{"compound": "orthorhombic CaMg5Ge2O2", "space_group": "Imm2, no. 44", "method": "r2SCAN meta-GGA", "mean distance from Mg to its 2 nearest neighbours [Å]": 2.133}